Ag₂C [No. 225]
functional: r²SCAN
unit-cell parameter a: 5.602 Å
D_calc: 8.605 g/cm3
avg. NN distance r_NN: 2.426 Å
average bond length from C to its 8 closest atoms: 2.426 Å

CdHg₅Te₆ [No. 156], -0.8% [0001] uniaxial strain
functional: CHGNet 0.3.0 (machine-learned potential)
remark: without LO-TO splitting
highest Γ-point phonon frequency: 115 1/cm

CuBSSe [No. 9]
functional: PBEsol+U
static relative permittivity: 9

MgVN₂ [No. 166]
functional: rSCAN
computed band gap: 0.0 eV

In2Ga2SbAs3 [P4mm]
functional: r2SCAN+SOC
electronic density of states near the Fermi level (within about 0.4 eV): 0.343 states/eV per atom

Ba₂TiSnO₆ [No. 225]
functional: r²SCAN
remark: without LO-TO splitting
highest Γ-point phonon frequency: 756 1/cm

H3OCl [R3m]
functional: HSE06+D3
frequency of the highest optical mode at Γ in the computed cell: 3097 1/cm

ZrTiLiIn [No. 99]
functional: LDA
remark: doubtful
Fermi velocity averaged over the Fermi surface: 2.190 10⁵ m/s

Rb₂NaGaI₄ [No. 10], at 4 gigapascals
functional: GGA-PBEsol
computed band gap: 2.6 eV

CsLiS2 [Imm2]
functional: r²SCAN
remark: doubtful: it relaxed to a cell whose proportions differ from the given one's by over 8%
hole eff. mass (directional harmonic avg.): 1.294 m0

TlLiCd3O4 [Cm]
functional: HSE
computed min. direct gap: 2.258 eV

ZrTi₂InB [No. 123]
functional: HSE
E_form: -0.5 eV/atom

Sc₄Bi₃Te [No. 65]
functional: LDA
electronic density of states near the Fermi level (within about 0.4 eV): 0.377 states/eV per atom

Y₂O₂BrI [No. 99], shear strain of +2.25% between the [110] and [001] directions
functional: rVV10
lowest zone-centre optic mode frequency (negative when imaginary): 61.02 1/cm

SrHfPtAs₂ [No. 119]
functional: r²SCAN
lowest zone-centre optic mode frequency (negative when imaginary): 28.48 1/cm

fluorine [No. 166]
functional: HSE06+D3
remark: doubtful: two programs disagree under rVV10
computed band gap: 6.1 eV

KCaScF6 [P-6]
functional: PET-MAD-S 1.6 (machine-learned potential)
lowest zone-centre optic mode frequency (negative when imaginary): 84.94 1/cm

Ba2AuSb [P4/mmm]
functional: PET-OMat-S (machine-learned potential)
remark: without LO-TO splitting
highest Γ-point phonon frequency: 102 1/cm

MoNiGe [No. 74]
functional: PET-OMat-S (machine-learned potential)
remark: without LO-TO splitting
highest Γ-point phonon frequency: 404 1/cm

Sc₂WC₂ [No. 15]
functional: GGA-PBEsol
bulk modulus K: 160 GPa

BaLaAgS3 [Cmcm]
functional: vdW-DF-C09
cell volume per atom: 25 Å³/atom

V₂Fe₃Al [No. 123]
functional: PET-OMat-S (machine-learned potential)
remark: without LO-TO splitting
highest Γ-point phonon frequency: 375 1/cm

Al₃PAs₂ [No. 44]
functional: MN12-SX
computed min. direct gap: 2.348 eV

SnPd₂Cu [No. 225]
functional: r²SCAN
lowest zone-centre optic mode frequency (negative when imaginary): 123.3 1/cm

SrNb₂Ir₂ [No. 139]
functional: GGA-PBEsol
cell volume per atom: 21 Å³/atom

AgTlGeBr₆ [No. 149]
functional: HSE
E_form: -0.6 eV/atom

Y₃GaAlN₅ [No. 160]
functional: r²SCAN
remark: doubtful
hole eff. mass (directional harmonic avg.): 5.455 m0

Ge3Si [Pmma]
functional: HSE
cell volume per atom: 22 Å³/atom

Hf₃TiRh₄Sb₄ [No. 215]
functional: PET-OMat-S (machine-learned potential)
cell volume per atom: 20 Å³/atom

PdCdF6 [R-3]
functional: GGA-PBEsol
remark: doubtful: two programs disagree under PBEsol
lattice thermal conductivity (κ_xx + κ_yy + κ_zz)/3 at 300 K: 3.147 W m-1 K-1
300 K lattice thermal conductivity (LTC) transverse to the c axis: 2.710 W m-1 K-1
c-axis component of the lattice thermal conductivity tensor at 300 K: 4.020 W m-1 K-1
average κ_L at 300 K (isotopically pure): 3.154 W m-1 K-1

PtPd₂Cd [No. 65]
functional: r²SCAN
computed band gap: 0.0 eV

In₂Al₂P₃As [No. 160], cell parameters taken from In₂Ga₂P₃As
functional: r²SCAN
remark: without LO-TO splitting
highest Γ-point phonon frequency: 441 1/cm